First-principles data

formula & symmetry & case & functional & remark & result \\
\hline
free-standing (0001) film of 8 cation layers cut from layered hexagonal (P63/mmc) AlN & - & indexed on a 3.3 × 3.3 × 4.1 Å cell, bare & r2SCAN+rVV10 & not checked against measurements & diagonal component of the surface stress tensor along the 3.29 Å cell edge (tension positive) 4.65 N/m; surface stress σ$_{s}$ perpendicular to the 3.29 Å cell vector (negative if compressive) 4.65 N/m; surface shear stress magnitude along the 3.29 Å cell vector 0.00 N/m \\
the gas-phase dissociative ionization e⁻ + ZnEt(SiMe3) → Zn(SiMe3) + C2H5⁺ + 2 e⁻ & - & - & ωB97M-V//ωB97X-D3(BJ) & not checked against measurements & reaction threshold energy from thermochemistry at 0 K 10.71 eV \\
hydroxylated monoclinic HfO$_{2}$($\bar{1}$11) surface (2.3 terminal OH/nm², 2.3 bridging OH/nm²) & - & C atom (bonded to 3 H and N; one of 2 alike) of intact adsorbed 1,3-dimethylimidazol-2-ylidene, coverage 0.76 per nm² & PBEsol ΔSCF on r2SCAN+rVV10 geometries & not checked against measurements & core-level C 1s binding-energy shift (relative to C bonded to 3 H and N in gaseous IMe) -0.36 eV \\
reaction Si$_{2}$HCl$_{5}$(g) + e⁻ → SiCl$_{3}$⁻(g) + SiHCl$_{2}$⁺(g) + e⁻ & - & parent molecule: pentachlorodisilane & CCSD(T)//ωB97X-D3(BJ) & not checked against measurements & reaction threshold energy from thermochemistry at 0 K 8.18 eV \\
Si(111):F (1 F per top Si) & - & etch step (*Si)2SiF2 + H2O(g) → (*Si)SiF2(OH) + *SiH (H2O breaking the Si-Si back bond; once the site has reacted with 1 F2), 1.15 nm² cell & HSE06-D3(BJ)//r2SCAN+rVV10 & an adsorbed atom starts beneath the surface; its k-points omit Γ, so the gap may be too wide; the saddle covers only a later part of the step & computed thin-slab band gap including surface states at the transition state 1.34 eV \\
W (110), bare & - & reaction Hf(NMe2)4 → C8H23HfN4* + H* (by C-H scission; Hf(NMe2)4 = tetrakis(dimethylamido)hafnium) at a full inhibitor layer of acetic acid (bound by AcOH → C2H3O2* + ½ H2; 7.4 per nm²), 1.48 nm² cell & r2SCAN+rVV10 & the inhibitors move aside, over an unknown barrier & transition-state Bader charge of the reacting W atom 0.15 e; transition-state Bader charge of the reacting C atom 0.55 e; transition-state Bader charge of the reacting H atom -0.25 e \\
Cl substituting for Mo at the coincidence interface of tetragonal MoSi2(110) with Si-terminated 3C-SiC(111) & - & one solute atom per 0.71 nm², matched at 4:9 surface cells, rotated by 0.1°, SiC strained by -2% and -2.3% & r²SCAN & this method missed its lab check; an idealized interface, with no sites tried inside the SiC & free-surface minus interface segregation energy per solute atom (Rice-Wang, negative = embrittling), with the solute on the MoSi$_{2}$ fracture surface -2.60 eV; segregation-induced change in W$_{sep}$ per unit area (solute staying on the MoSi$_{2}$ fracture surface) -0.59 J/m² \\
the reaction Ti(CH3CH(CH2)CH3)Br3* → TiBr3* + CH3CH(CH2)CH3* on Al-terminated γ-TiAl(110) & - & - & RPBE//rev-vdW-DF2 & - & forward activation barrier from the adsorbed reactant 0.30 eV \\
Ni3ZnB2 & C2/m & crystal structure from r²SCAN, cell edges b, c, a in order of increasing length & LAK + Boltzmann transport with a constant relaxation time & the same calculation in r2SCAN missed its lab check on Hall coefficients for a constant mean free path & orientationally averaged weak-field ordinary Hall coefficient at 295 K 0.952 ×10⁻¹⁰ m³/C \\
aqueous conversion of [Cu(C3H5O3)(H2O)4]⁺ (octahedral, doublet, ligand bound by 1 alcohol OH and 1 carboxyl O, protonated at coordinated alcohol O) to [Cu(C3H5O3)(H2O)2]⁺ (square planar, doublet, ligand bound by 1 alcohol OH and 1 carboxyl O, protonated at coordinated alcohol O) & - & balanced by liquid water; ligand, in any protonation state: L-lactate & r2SCAN-D4/SMD//B3LYP-D4 with no outer waters & not checked against measurements & standard Gibbs energy change (ΔG°, 25 °C) 9.0 kJ mol⁻¹ \\
amorphous oxide with a metal composition of In:Ga:Zn = 10:1:1 & - & O atom (bonded to 4 In; 3.14 Å from the defect) at an O vacancy holding two H (charge +2; as one H on metal and a hydroxyl; the missing O was bonded to 4 In; nearest metals In at 2.1 Å, In at 2.2 Å, In at 2.3 Å, In at 2.3 Å and In at 3.4 Å) & r²SCAN & such values missed their lab check; a learned potential made the glass; the sign means little, as η is near 1 & oxygen-17 quadrupolar coupling C_Q -1.50 MHz; EFG asymmetry parameter η 0.98 \\
the reaction cyclo[CCHCHCHCH]* → CHCHCHCCH* on Si-terminated NiSi2(111) & - & - & rev-vdW-DF2 & this method missed its lab check & forward activation barrier from the adsorbed reactant 1.97 eV \\
amorphous oxide with a metal composition of In:Ga:Zn = 2:2:1 & - & O atom (bonded to 2 In, 1 Ga and 1 Zn; 3.23 Å from the defect) at interstitial H (charge -1; as a hydroxyl; nearest metals Ga at 2.3 Å, In at 2.6 Å, In at 2.7 Å, Ga at 2.7 Å and In at 2.9 Å) & r²SCAN & such values missed their lab check; a learned potential made the glass; the structure isn't a minimum in HSE06; metals trap two of the electrons, and in HSE06 such forms are almost never as stable as charge +1 & oxygen-17 quadrupolar coupling C_Q 2.33 MHz; EFG asymmetry parameter η 0.13 \\
hexagonal molybdenum(IV) telluride & - & P$_{Mo}$ & HSE06 & - & nearest-neighbor P-Te distance (charge state -2) 2.62 Å; P displacement from the ideal lattice site, charge state -2 1.00 Å \\
Σ11 (113)[1-10] symmetric tilt grain boundary in rock-salt TiC & - & - & RPBE & not checked against measurements & work of separation per unit area 3.99 J/m² \\
orthorhombic Ru$_{2}$Si (ruthenium silicide) & Pnma & free-standing 0.45 nm diameter [001] nanowire, 9 atoms per repeat, as Ru6Si3 & PBEsol on rescaled r2SCAN geometries & this method missed its lab check on elements' work functions; partly reconstructed from the ideal cut & WF 4.46 eV \\
alpha-quartz silicon dioxide & P3$_{2}$21 & (As$_{Si}$ + Zr$_{Si}$) complex, charge +1 & r²SCAN & such values missed their lab check & initial-state O 1s core-level shift ΔE$_{B}$ with respect to the perfect crystal for the atom at 0.7 Å from the defect centre 2.05 eV; initial-state O 1s core-level shift ΔE$_{B}$ with respect to the perfect crystal for the atom at 2.3 Å from the defect centre 2.38 eV; initial-state O 1s core-level shift ΔE$_{B}$ with respect to the perfect crystal for the atom at 2.6 Å from the defect centre 0.55 eV; initial-state O 1s core-level shift ΔE$_{B}$ with respect to the perfect crystal for the atom at 2.8 Å from the defect centre 2.43 eV; initial-state O 1s core-level shift ΔE$_{B}$ with respect to the perfect crystal for the atom at 2.9 Å from the defect centre 0.50 eV; O 1s binding energy shift from the defect-free crystal in the initial-state approximation, for one atom 3.0 Å from the defect centre (lower value of 2 site types at this distance) 1.16 eV \\
Cu (111), bare & - & reaction triazole → C2H2N3* + H* (by C-H scission; triazole = 1,2,4-triazole), 0.88 nm² cell, gas at 10 Pa & transition-state theory on rev-vdW-DF2//r2SCAN+rVV10 & this method missed its lab check on sticking probabilities; with estimated vibrations & log k (base 10, k in s⁻¹) for the surface reaction from the adsorbed state at 250 °C 2.4 \\
elementary step TaI$_{3}$* + * → TaI$_{2}$* + I* on TaSi$_{2}$(10$\bar{1}$2) with Si termination & - & - & harmonic transition-state theory on rev-vdW-DF2 & this method missed its lab check on barriers; the surface itself rearranges & log10(k$_{1}$/s⁻¹), forward step, T = 200 °C 11.0; log10(k$_{1}$/s⁻¹), forward step, T = 300 °C 11.3; log10(k$_{1}$/s⁻¹), forward step, T = 400 °C 11.5; log10 k$_{b}$ (s⁻¹ per site, unit coverages) at 300 °C 9.7 \\
the gas-phase dissociation ZnCl2(NH3)⁻ → ZnCl2⁻ + NH3 & - & - & ωB97M-V//ωB97X-D3(BJ) & not checked against measurements & 0 K dissociation energy 0.20 eV \\
TaC & Fm-3m & randomly placed N atoms on C sites, 5.8 per 100 lattice sites, or 12% of the C sites, atoms at rest, averaged over directions & r2SCAN + Kubo-Greenwood on PBEsol geometries & not checked against measurements & residual electrical resistivity 13.2 uOhm cm; specific residual resistivity of the defects ρ$_{0}$/c 2.3 μΩ cm per % of sites \\
gallium-doped Al$_{0.67}$Sc$_{0.33}$N, hexagonal BN-like polymorph with planarity enforced, 16.7% cation-site doping & - & clamped to the wurtzite phase's (0001) plane at -1% biaxial strain, one quasi-random Al24Sc16Ga8N48 cell & r²SCAN & not checked against measurements & energy difference from the wurtzite film, E − E$_{film}$(wurtzite) 343.7 meV per formula unit \\
amorphous InGaZnO4 of low density (5.24 g/cm³) & - & O atom (bonded to 1 In, 1 Ga and 1 Zn; 3.27 Å from the defect) at an O vacancy (charge +2; the missing O was bonded to 2 Ga and 1 Zn; nearest metals Ga at 2.2 Å, Zn at 2.3 Å, Ga at 2.6 Å, Zn at 3.0 Å and Ga at 3.3 Å) & HSE06 on r2SCAN geometries & such values missed their lab check; a learned potential made the glass; the structure isn't a minimum in HSE06; includes a lasting rearrangement of the glass & oxygen-17 quadrupolar coupling C_Q 4.93 MHz \\
rock salt AlN with Ga on 8.33% of the cation sites & - & stress-free, one quasi-random Al44Ga4N48 cell & r²SCAN & the same calculation in r2SCAN+rVV10 missed its lab check & energy relative to the wurtzite phase 407.9 meV per formula unit \\
gas-phase reaction Nb(NEtMe)5 → Nb(NHMe)(NEtMe)4 + C2H4 & - & - & r2SCAN-D4//PBE0-D3(BJ) & not checked against measurements & H$_{TS}$ − H$_{reactants}$ at 298 K, single step 274.6 kJ mol⁻¹ \\
single Co adatom on 2 ML pseudomorphic Cu/Co(0001) & - & - & RPBE & the same calculation in r2SCAN+rVV10 missed its lab check on metal adatoms; the added element's arrangement is assumed & atomic adsorption energy with respect to the isolated atom (negative means binding) -2.356 eV \\
amorphous oxide with a metal composition of In:Ga:Zn = 1:3:6 & - & O atom (bonded to 1 In, 1 Ga and 1 Zn at 1.83 to 2.09 Å) (the lower in coupling of 2 such), defect-free, quenched sample 4 & HSE06 on r2SCAN geometries & such values missed their lab check; a learned potential made the glass & oxygen-17 quadrupolar coupling C_Q 4.79 MHz \\
reaction Ru(acac)* + H* → Ru* + Hacac* on Ru(0001) & - & Hacac: acetylacetone (enol), acac: acetylacetonate & harmonic transition-state theory on RPBE//rev-vdW-DF2 & - & log10 k$_{fwd}$ (s⁻¹ per site, unit coverages) at 200 °C -11.5; log10 k$_{fwd}$ (s⁻¹ per site, unit coverages) at 300 °C -7.1; log10 k$_{fwd}$ (s⁻¹ per site, unit coverages) at 400 °C -4.1; log10 k$_{b}$ (s⁻¹ per site, unit coverages) at 300 °C 5.7 \\
Ti(CH$_{3}$NCH$_{2}$) adsorbate on the Si/Ti-terminated Ti$_{5}$Si$_{3}$(0001) facet & - & - & optB88-vdW//rev-vdW-DF2 & the same calculation in rev-vdW-DF2 missed its lab check & formation energy w.r.t. Ti(s) + CH$_{4}$(g) + NH$_{3}$(g) + H$_{2}$(g) 0.00 eV \\
gaseous TiCl(OEt)⁻ & - & anion of: chloro(ethoxo)titanium & ωB97M-V//ωB97X-D3(BJ) & - & multiplicity of the electronic ground state 2 \\
wurtzite gallium(III) nitride & P6$_{3}$mc & (v$_{Ga}$ + v$_{N}$) complex, charge +3, spin 3/2, about Cs symmetry, nucleus: Ga with 4 N at 1.93 to 1.94 Å, 1.94 Å from the atom with the most spin, mean of 2 alike, the lower in isotropic coupling's size of 2 such & PBEsol on HSE06 geometries & a state with opposed spins is lower; the ground state is unsure; the sign means little, as η is near 1 & ⁶⁹Ga quadrupole coupling constant -5.85 MHz \\
the gas-phase dissociative ionization e⁻ + GaCl2(Me-amd) → GaCl2⁺ + Me-amd + 2 e⁻ & - & Me-amd: N,N'-dimethylacetamidinato & r2SCAN-D4//ωB97X-D3(BJ) & not checked against measurements & reaction threshold energy from thermochemistry at 0 K 12.17 eV \\